With r²SCAN, we obtain for LiYMo2O8 (lithium yttrium molybdate) [P-1] a r2SCAN E_g w/o SOC of 3.62 eV.